Computed values

Y₂NBi (space group P4/nmm, #129), (100) surface, 4.5 Å thick layer by DFT-PBEsol → surface energy 0.99 J/m²